Computed values

We ran PBEsol on AlB2-type VB2 (P6/mmm) (at 15 GPa) and found that its resistivity times mean free path, ρλ (in the basal plane) is 7.297 10⁻¹⁶ Ω m² and its resistivity times mean free path, ρλ (along c) is 6.160 10⁻¹⁶ Ω m². We ran PBEsol on NiAs-type IrSn and found that its resistivity times mean free path, ρλ (in the basal plane) is 9.848 10⁻¹⁶ Ω m² and its resistivity times mean free path, ρλ (along c) is 14.31 10⁻¹⁶ Ω m². When Pd (Fm-3m) (+1.5% biaxial strain in the (001) plane) is calculated with LDA, the resistivity times mean free path, ρλ (in the basal plane) is 4.003 10⁻¹⁶ Ω m² and the resistivity times mean free path, ρλ (along c) is 4.130 10⁻¹⁶ Ω m². When AlTi (No. 141) is calculated with PBEsol, the resistivity times mean free path, ρλ (in the basal plane) is 25.89 10⁻¹⁶ Ω m² and the resistivity times mean free path, ρλ (along c) is 17.84 10⁻¹⁶ Ω m². We ran PBEsol on Rb (No. 229) (under biaxial strain of -0.8% in the (001) plane) and found that its resistivity times mean free path, ρλ (in the basal plane) is 25.02 10⁻¹⁶ Ω m² and its resistivity times mean free path, ρλ (along c) is 25.08 10⁻¹⁶ Ω m². When AlRhRuTa (No. 99) is calculated with r2SCAN, the resistivity times mean free path, ρλ (in the basal plane) is 11.60 10⁻¹⁶ Ω m² and the resistivity times mean free path, ρλ (along c) is 9.030 10⁻¹⁶ Ω m². When Al2Mo (No. 123) is calculated with r2SCAN, the resistivity times mean free path, ρλ (in the basal plane) is 15.02 10⁻¹⁶ Ω m² and the resistivity times mean free path, ρλ (along c) is 17.49 10⁻¹⁶ Ω m². When Ge3Nb (No. 139) is calculated with PBEsol, the resistivity times mean free path, ρλ (in the basal plane) is 7.999 10⁻¹⁶ Ω m² and the resistivity times mean free path, ρλ (along c) is 6.191 10⁻¹⁶ Ω m².